CaBeF4 (I41/a); r2SCAN meta-GGA (remark: doubtful: two programs disagree under PBEsol); mean distance from the Be site to its 4 nearest neighbours: 1.565 Å
Ta3W5 (#229); HSE06 hybrid DFT; density of states within about 0.2 eV of the Fermi level: 0.392 states/eV per atom
NbV3Ni8 (Immm); DFT (PBEsol); volume: 11.6 Å³ per atom
W4Rh (#139); DFT (PBEsol); density of states within about 0.2 eV of the Fermi level: 1.301 states/eV per atom; shear modulus (Hill average): 79.00 GPa; Young's modulus (Hill average): 218.1 GPa; elastic constant C11: 368.9 GPa; elastic constant C12: 285.8 GPa; elastic constant C13: 267.1 GPa
WCrO4 (#71); PBEsol+SOC (remark: doubtful: the cell's symmetry or starting geometry may have kept it from a lower structure); density of states within about 0.4 eV of the Fermi level: 0.281 states/eV per atom
GdTeF (P4/nmm); r2SCAN meta-GGA (remark: without LO-TO splitting); highest zone-center phonon: 275 cm⁻¹
SnH4 (C2/c), at 8 GPa; r2SCAN+rVV10; volume: 9.5 Å³ per atom
Ba2Y2O5 (#12), uniaxial strain ∥ [100]: -4.5%, transverse dimensions constant; r2SCAN meta-GGA; lowest optical phonon at the zone centre (negative if imaginary): 93.05 cm⁻¹; mean electronic relative permittivity: 3.979; long-wavelength refractive index (mean over directions): 1.995
ordered Cs0.5Rb0.5SbS0.5Te1.5 (#1); r2SCAN meta-GGA; volume: 43.2 Å³ per atom
Ga3B4As7 (#160); DFT (PBEsol); volume: 17.2 Å³ per atom
CoPdZn2N (P4/mmm); r2SCAN meta-GGA; lowest optical phonon at the zone centre (negative if imaginary): 76.24 cm⁻¹
SnIn2Se2Te2 (#160); r2SCAN+rVV10; formation energy: -0.47 eV per atom
La4Ti3O12 (#148), (0001) in-plane biaxial strain of +2.25%, no out-of-plane cell relaxation; DFT (PBEsol); lowest optical phonon at the zone centre (negative if imaginary): 56.99 cm⁻¹; mean electronic relative permittivity: 6.058; long-wavelength refractive index (mean over directions): 2.461; birefringence (extraordinary less ordinary index): -0.187
NaLuP2O6 (#146); r2SCAN meta-GGA; lowest optical phonon at the zone centre (negative if imaginary): 101.8 cm⁻¹; mean electronic relative permittivity: 3.482; long-wavelength refractive index (mean over directions): 1.866
CaHP (#62); r2SCAN meta-GGA; hole mass (harmonic mean over directions): 0.356 m_e
LaLuV2O8 (#119); HISS; calculated smallest direct gap: 5.432 eV; shear modulus (Hill average): 47.85 GPa; Young's modulus (Hill average): 128.2 GPa; elastic constant C11: 234.5 GPa; elastic constant C12: 43.59 GPa; elastic constant C13: 86.68 GPa
ordered Hg0.75Zn0.25Se (#121); r2SCAN meta-GGA; lattice constant a: 6.051 Å; lattice constant c: 12.08 Å; density: 7.382 g/cm³; mean distance to the nearest neighbour: 2.542 Å; mean distance from Hg to its 4 nearest neighbours: 2.675 Å
Nb2V3Ni (#166); r2SCAN meta-GGA; formation energy: -0.10 eV per atom
Co2AlGe (P4/mmm); SevenNet-0 (machine-learned potential); formation energy: -0.41 eV per atom
Nb2CrMn (#225); r2SCAN meta-GGA; lattice constant a: 6.135 Å; density: 8.423 g/cm³; mean distance to the nearest neighbour: 2.656 Å
NaGdSe2 (#166), (0001) in-plane biaxial strain of -2.4%, no out-of-plane cell relaxation; HSE06 hybrid DFT; calculated band gap: 2.14 eV
BaCaCu (#129); PET-OMAD-S (machine-learned potential); lowest optical phonon at the zone centre (negative if imaginary): 26.85 cm⁻¹
TiWPtCu (#47); r2SCAN meta-GGA; volume: 14.5 Å³ per atom
Sc2HfRh2 (#164); v2-sregTM; density of states within about 0.2 eV of the Fermi level: 0.661 states/eV per atom
MoCu (Amm2); DFT (PBEsol); volume: 13.5 Å³ per atom
K2LiF3 (#15); PBEsol+D3(BJ) (remark: doubtful: the cell and its end members may not have kept one structure); energy of mixing from KF and LiF in the Fm-3m structure: 120.8 meV/atom
L12 TiIr3; r2SCAN meta-GGA; lattice constant a: 3.851 Å; density: 18.16 g/cm³; mean distance to the nearest neighbour: 2.723 Å; mean distance from Ti to its 12 nearest neighbours: 2.723 Å; vs measured: a = 3.85 Å (AuCu3 type)
Pb2HfGeN4 (#8); DFT (PBEsol); electron effective mass: 0.52 electron masses
Ti2TaAl3 (#47); HSE12s; volume: 16.2 Å³ per atom
W6MoRh (#65); SevenNet-l3i5 (machine-learned potential); formation energy: 0.01 eV per atom
infinite-layer LaNiO2, under biaxial strain of -0.8% in the (001) plane; HSEsol (remark: doubtful); volume: 12.6 Å³ per atom
PdPtSi (F-43m); revTPSS; volume: 15.1 Å³ per atom